We ran PBEsol on Ga4Al4Sb5As3 (space group P3m1) (biaxially strained by -0.75% in the (11-20) plane) and found that its E_strained − E_unstrained is 1.120 meV per atom and its mean biaxial stress (tension positive) is -0.881 GPa.
We ran mBEEF on InAl5P3Sb3 (space group P3m1) (biaxially strained by -1.6% in the (0001) plane) and found that its E_strained − E_unstrained is 6.092 meV per atom and its mean biaxial stress (tension positive) is -2.360 GPa.
When InSc4N5 (space group I4/m) (biaxially strained by -1.5% in the (001) plane) is calculated with PET-OMat-S (machine-learned potential), the E_strained − E_unstrained is 6.577 meV per atom and the mean biaxial stress (tension positive) is -6.149 GPa.
We ran PET-OMat-S (machine-learned potential) on Au3Cd (space group I4/mmm) (ε_[110] = -2%, uniaxial) and found that its E_strained − E_unstrained is 1.548 meV per atom and its σ_uniaxial (tensile > 0) is -1.427 GPa.
We ran MACE-MPA-0 (machine-learned potential) on Pt4Cu3Al (space group I4/mmm) ((001) biaxial strain, ε∥ = +2%, ε⊥ = 0) and found that its E_strained − E_unstrained is 13.00 meV per atom and its mean biaxial stress (tension positive) is 7.098 GPa.
When Co2NiCu3Sn2 (space group Pm) (-1% uniaxial strain along [001]) is calculated with SevenNet-0 (machine-learned potential), the E_strained − E_unstrained is 0.445 meV per atom and the σ_uniaxial (tensile > 0) is -1.077 GPa.
When TaMo2W3Al2 (space group C2) (biaxially strained by -1% in the (001) plane) is calculated with PET-OMat-S (machine-learned potential), the E_strained − E_unstrained is 4.682 meV per atom and the mean biaxial stress (tension positive) is -4.821 GPa.
We ran Stillinger-Weber (force field) on CdZn5Se4Te2 (space group P31m) (biaxially strained by +1.6% in the (0001) plane) and found that its E_strained − E_unstrained is 5.344 meV per atom and its mean biaxial stress (tension positive) is 2.051 GPa.
When AuIn2SnBi (space group P3m1) (biaxially strained by +3% in the (0001) plane) is calculated with LDA (remark: doubtful), the E_strained − E_unstrained is 8.731 meV per atom.
When NbVO5 (space group P4/nmm) (ε_[001] = +2%, uniaxial) is calculated with r²SCAN, the E_strained − E_unstrained is 1.017 meV per atom and the σ_uniaxial (tensile > 0) is 1.399 GPa.
When ST12 Ge (biaxially strained by +1.5% in the (100) plane) is calculated with Tersoff (force field), the E_strained − E_unstrained is 1.906 meV per atom and the mean biaxial stress (tension positive) is 0.940 GPa.
When ZnCdHg3S2Te3 (space group Pm) ((001) biaxial strain, ε∥ = +1%, ε⊥ = 0) is calculated with PBEsol, the E_strained − E_unstrained is 1.723 meV per atom and the mean biaxial stress (tension positive) is 1.023 GPa.
When PbCd2ZnSe4 (space group Cm) (+1.6% biaxial strain in the (010) plane, other dimensions held) is calculated with r²SCAN, the E_strained − E_unstrained is 4.049 meV per atom and the mean biaxial stress (tension positive) is 1.504 GPa.
We ran MACE-MPA-0 (machine-learned potential) on Co3CuNi4 (space group Cm) (biaxially strained by -3% in the (001) plane) and found that its E_strained − E_unstrained is 28.22 meV per atom and its mean biaxial stress (tension positive) is -14.41 GPa.
We ran HSE06 on D019 Ni3In (ε_[0001] = -1.6%, uniaxial) (remark: doubtful) and found that its E_strained − E_unstrained is 1.600 meV per atom and its σ_uniaxial (tensile > 0) is -2.935 GPa.
We ran PET-OMat-S (machine-learned potential) on Zn2Ni12CuAg (space group Cmmm) (-2.25% biaxial strain in the (001) plane, other dimensions held) and found that its E_strained − E_unstrained is 15.35 meV per atom and its mean biaxial stress (tension positive) is -10.04 GPa.
We ran CHGNet 0.3.0 (machine-learned potential) on SrRuFeO6 (space group P-31c) (biaxially strained by -4.5% in the (0001) plane) and found that its E_strained − E_unstrained is 21.12 meV per atom and its mean biaxial stress (tension positive) is -5.827 GPa.
We ran PBEsol on Ga3In3P2Sb4 (space group Cm) (biaxially strained by +1.5% in the (001) plane) and found that its E_strained − E_unstrained is 4.107 meV per atom and its mean biaxial stress (tension positive) is 1.563 GPa.
When LiCa2AgCl6 (space group R3) (+2% biaxial strain in the (0001) plane, other dimensions held) is calculated with PET-MAD-S 1.6 (machine-learned potential), the E_strained − E_unstrained is 4.438 meV per atom and the mean biaxial stress (tension positive) is 1.351 GPa.
When NbAs (space group I41md) (strained +2.25% in shear between [001] and [110]) is calculated with WC, the E_strained − E_unstrained is 1.914 meV per atom and the shear stress σs is 1.808 GPa.
We ran SevenNet-0 (machine-learned potential) on Co10NiPtAl4 (space group Imm2) (ε_[100] = -1.5%, uniaxial) and found that its E_strained − E_unstrained is 1.604 meV per atom and its σ_uniaxial (tensile > 0) is -3.042 GPa.
When C40 VSi2 (space group P6222) (-1% uniaxial strain along [0001]) is calculated with PET-OMat-S (machine-learned potential), the E_strained − E_unstrained is 1.475 meV per atom and the σ_uniaxial (tensile > 0) is -3.755 GPa.
We ran r2SCAN+D3(BJ) on HfZrPdS6 (space group P1) (biaxially strained by -2% in the (010) plane) and found that its E_strained − E_unstrained is 9.088 meV per atom and its mean biaxial stress (tension positive) is -3.587 GPa.
We ran GFN1-xTB (tight binding) on Bi2Te3 (space group Fdd2) (biaxially strained by -2% in the (100) plane) (remark: doubtful: it relaxed to a cell whose proportions differ from the given one's by over 8%) and found that its E_strained − E_unstrained is 3.612 meV per atom and its mean biaxial stress (tension positive) is -1.005 GPa.